Calculated properties

Ni4AgAuSn2 (P4/mmm), +1.5% biaxial strain parallel to (001), zero out-of-plane strain
functional: PBE
mean NN distance: 2.707 Å
shortest Ni nearest-neighbour distance: 2.703 Å
largest Ni–ligand distance in the first coordination shell: 2.718 Å

ReMoSSe3 (P3m1)
functional: PBE
density of electronic states g(E) within roughly 0.2 eV on either side of the Fermi level: 0.486 states/eV per atom

AgGaOSe (R3m)
functional: MACE-MPA-0 (machine-learned potential)
remark: without LO-TO splitting
highest Γ-point phonon frequency: 325 1/cm

Ge2Bi2Te5 (Cm)
functional: PBE
V/N: 34 Å³/atom